Within HSE, a monoclinic Ba8ZnGa2(110) slab (No. 12) (11.0 Å thick) is found to have a calculated Eg of 0.00 eV.
Within HSE, a thin (001)-oriented layer of YMnGe (ca. 14 Å thick, in the ordered crystal's own setting, outermost Y sites occupied by La) is found to have a calculated Eg of 0.00 eV.
Within HSEsol, a thin (10-10)-oriented layer of MgCd3Zn2S6 (~12 Å thick ({11-20} of the parent hexagonal lattice)) is found to have a calculated Eg of 3.13 eV.
Within HSE, a tetragonal ZrMnPt2(100) slab (No. 119) (3.9 Å thick) is found to have a calculated Eg of 0.00 eV.
Experiment gives bulk NiWO4 (wolframite, P2/c) a band gap of 2.97 eV. a monoclinic NiWO4(010) slab (No. 14) (7.0 Å thick) was studied in PBEsol+DMFT, where its calculated Eg equals 2.09 eV.
Within HSE, an orthorhombic Hf2ZrN(100) slab (No. 65) (4.8 Å thick) is found to have a calculated Eg of 0.00 eV.
The (0001) surface of Mg3Au2Ag2 (R-3m) (6.7 Å film) was studied in HSE, where its calculated Eg equals 0.00 eV.
a monoclinic NdH2O2Cl(010) slab (No. 11) (3.8 Å thick) was studied in GGA-PBEsol, where its calculated Eg equals 0.49 eV.